{"compound": "AlN (aluminum nitride)", "system": "complex of a Ge-for-Al substitution and a Zr-for-Al substitution (GeAl–ZrAl), charge -1, spin 1/2, about Cs symmetry, nucleus: Al with 4 N at 1.87 to 1.90 Å, 3.01 Å from the atom with the most spin, mean of 2 alike", "method": "DD-PBE0 on HSE06 geometries", "²⁷Al quadrupolar coupling constant [MHz]": -2.80, "site spin magnetisation (Voronoi-cell integration) [electrons]": 0.028}
{"compound": "theta-Al2O3", "system": "complex of a N-for-O substitution and a N-for-O substitution (NO–NO), charge +1, spin 1/2, on the O site with 3 Al at a mean 1.79 Å and the O site with 3 Al at a mean 1.79 Å, about C2h symmetry, nucleus: Al with 4 O at 1.75 to 1.80 Å, 4.56 Å from the atom with the most spin, mean of 4 alike", "method": "PBEsol on HSE06 geometries", "remark": "this charge is never the stable one", "²⁷Al quadrupolar coupling constant [MHz]": 5.93, "site spin magnetisation (Voronoi-cell integration) [electrons]": 0.001}
{"compound": "bixbyite Y2O3", "system": "complex of an Al-for-Y substitution and a N-for-O substitution (AlY–NO), charge 0, spin 1/2, on the Y site with 6 O at a mean 2.28 Å, about C1 symmetry, nucleus: Al with 3 O at 1.84 to 1.88 Å and 1 N at 1.95 Å, part of the defect, 1.95 Å from the atom with the most spin", "method": "DD-PBE0 on HSE06 geometries", "²⁷Al quadrupolar coupling constant [MHz]": -5.65, "site spin magnetisation (Voronoi-cell integration) [electrons]": -0.005}